Computed values

[DFT-PBEsol] Bi2 Ca1 In3 [C2/c, monoclinic], (001) facet, thickness t = 8.9 Å (remark: doubtful: the cells may differ in a second way, such as a distortion that only some of them made, so their differences needn't come from the stated change): near-Fermi-level density of states (DOS, window half-width ≈ 0.2 eV) = 0.346 states/eV per atom
[r2SCAN+rVV10] Ca1 Ge1 Pt1 [Imm2, orthorhombic]: near-Fermi-level density of states (DOS, window half-width ≈ 0.2 eV) = 0.340 states/eV per atom
[DFT-PBEsol] In3 Ir1 [Pnma, orthorhombic], (110) facet, thickness t = 8.3 Å: near-Fermi-level density of states (DOS, window half-width ≈ 0.2 eV) = 0.419 states/eV per atom
[DFT-HSE06] Pt5 W1 Zn4 [P4/mmm, tetragonal], (101) facet, thickness t = 11.0 Å: near-Fermi-level density of states (DOS, window half-width ≈ 0.2 eV) = 0.323 states/eV per atom
[DFT-PBEsol] VIrCuGa, (110) film, about 10 Å thick: near-Fermi-level density of states (DOS, window half-width ≈ 0.2 eV) = 0.608 states/eV per atom, spin polarization near E_F = -2.48 %, maximum local spin moment = 1.238 Bohr magnetons
[DFT-PBEsol] Al2 In3 P5 [C2/m, monoclinic], (010) facet, thickness t = 7.5 Å: near-Fermi-level density of states (DOS, window half-width ≈ 0.2 eV) = 0.296 states/eV per atom
[DFT-PBEsol] BaRhPd2Ga4 [R-3m], (11-20) surface, 10.6 Å film: near-Fermi-level density of states (DOS, window half-width ≈ 0.2 eV) = 0.632 states/eV per atom
[DFT-r2SCAN] C1 Hf1 Si1 Zr1, (110)-oriented slab, ≈12-Å-thick layer with the outermost Si substituted by Ge, indices in the ordered crystal's lattice basis: near-Fermi-level density of states (DOS, window half-width ≈ 0.2 eV) = 0.198 states/eV per atom
[DFT-r2SCAN] Fe3Pt, (100) film, about 7 Å thick, with Mo for the outermost Fe (remark: doubtful): near-Fermi-level density of states (DOS, window half-width ≈ 0.2 eV) = 0.767 states/eV per atom, spin polarization near E_F = -36.54 %, maximum local spin moment = 3.099 Bohr magnetons
[mBEEF] Au1 Ga2 Sn1 Sr1 [Imm2, orthorhombic], (100) facet, thickness t = 6.5 Å (remark: doubtful): near-Fermi-level density of states (DOS, window half-width ≈ 0.2 eV) = 0.575 states/eV per atom
[DFT-PBEsol] Au2 In2 Sn1 [P21/m, monoclinic], (010) facet, thickness t = 7.1 Å: near-Fermi-level density of states (DOS, window half-width ≈ 0.2 eV) = 0.532 states/eV per atom
[DFT-r2SCAN] Ga3 Mn2 Ti1 [Cmmm, orthorhombic], (100) facet, thickness t = 3.8 Å (remark: doubtful): near-Fermi-level density of states (DOS, window half-width ≈ 0.2 eV) = 0.468 states/eV per atom, spin polarization near E_F = -9.95 %, maximum local spin moment = 4.055 Bohr magnetons
[DFT-HSE06] Ca5 In4 Zn1 [P4/mmm, tetragonal], (110) facet, thickness t = 8.0 Å (remark: doubtful: the cells may differ in a second way, such as a distortion that only some of them made, so their differences needn't come from the stated change): near-Fermi-level density of states (DOS, window half-width ≈ 0.2 eV) = 0.550 states/eV per atom
[DFT (LDA)] Cd1 Pb1 Sn1 Te3 [Imm2, orthorhombic], (100) facet, thickness t = 6.6 Å (remark: doubtful): near-Fermi-level density of states (DOS, window half-width ≈ 0.2 eV) = 0.386 states/eV per atom
[DFT-PBEsol] Cu2 P2 Sn1 [P-3m1, trigonal], (11-20) facet, thickness t = 5.7 Å: near-Fermi-level density of states (DOS, window half-width ≈ 0.2 eV) = 0.552 states/eV per atom
[HSE03] N1 Pt1 V3 [C2/m, monoclinic], (100) facet, thickness t = 13.2 Å: near-Fermi-level density of states (DOS, window half-width ≈ 0.2 eV) = 0.629 states/eV per atom
[r2SCAN+SOC] Ca5 Pt2 [C2/c, monoclinic], (001) facet, thickness t = 11.2 Å: near-Fermi-level density of states (DOS, window half-width ≈ 0.2 eV) = 0.497 states/eV per atom
[SG4] Pd1 Ti5 [Cmmm, orthorhombic]: near-Fermi-level density of states (DOS, window half-width ≈ 0.2 eV) = 1.365 states/eV per atom
[HISS] La1 P1 Pt2 Sn1 [P4/nmm, tetragonal], (110) facet, thickness t = 8.9 Å: near-Fermi-level density of states (DOS, window half-width ≈ 0.2 eV) = 0.489 states/eV per atom
[HISS] Ag2 In1 [Pnma, orthorhombic], (010) facet, thickness t = 8.4 Å (remark: doubtful): near-Fermi-level density of states (DOS, window half-width ≈ 0.2 eV) = 0.259 states/eV per atom
[DFT-HSE06] Rh8 Ti1, (110)-oriented slab, slab thickness ca. 11 Å, Miller indices {100} referred to the underlying cubic lattice: near-Fermi-level density of states (DOS, window half-width ≈ 0.2 eV) = 0.858 states/eV per atom
[DFT-r2SCAN] Ni2AgCuIn8 [P422], (110) surface, 9.3 Å film (remark: doubtful): near-Fermi-level density of states (DOS, window half-width ≈ 0.2 eV) = 0.528 states/eV per atom
[mBEEF] Hf1 P2 Y1 [R-3m, rhombohedral], (11-20) facet, thickness t = 5.7 Å: near-Fermi-level density of states (DOS, window half-width ≈ 0.2 eV) = 0.348 states/eV per atom
[DFT-PBEsol] N2 Nb1 Y1 [Pnma, orthorhombic], (100) facet, thickness t = 8.4 Å (remark: doubtful: this method may have relaxed the cell to another structure than the given one): near-Fermi-level density of states (DOS, window half-width ≈ 0.2 eV) = 0.437 states/eV per atom
[TASK] 9R lithium, (0001) facet, thickness t = 14.9 Å: near-Fermi-level density of states (DOS, window half-width ≈ 0.2 eV) = 0.450 states/eV per atom
[DFT-r2SCAN] C2 Si1 Ta1 [Cm, monoclinic], (010) facet, thickness t = 8.1 Å: near-Fermi-level density of states (DOS, window half-width ≈ 0.2 eV) = 0.368 states/eV per atom
[DFT-r2SCAN] C3 Ta2 Y2 [C2/m, monoclinic], (001) facet, thickness t = 5.4 Å: near-Fermi-level density of states (DOS, window half-width ≈ 0.2 eV) = 0.630 states/eV per atom
[DFT-PBEsol] W2TiVO8 [Imm2], (100) surface, 10.1 Å film: near-Fermi-level density of states (DOS, window half-width ≈ 0.2 eV) = 0.389 states/eV per atom, spin polarization near E_F = 8.23 %, maximum local spin moment = 0.612 Bohr magnetons
[WC] In1 Mg1 Zn1, (11-20)-oriented slab, around 9 angstroms thick, outermost indium swapped out for tin: near-Fermi-level density of states (DOS, window half-width ≈ 0.2 eV) = 0.494 states/eV per atom
[BLYP] Hf2C [Fd-3m], (110) surface, 8.1 Å film: near-Fermi-level density of states (DOS, window half-width ≈ 0.2 eV) = 0.948 states/eV per atom
[DFT-PBEsol] SrPd2Sb2 [P4/nmm], (100) surface, 6.9 Å film: near-Fermi-level density of states (DOS, window half-width ≈ 0.2 eV) = 0.705 states/eV per atom
[DFT-r2SCAN] Zr2Rh2Au [P4/mbm], (100) surface, 3.7 Å film: near-Fermi-level density of states (DOS, window half-width ≈ 0.2 eV) = 1.264 states/eV per atom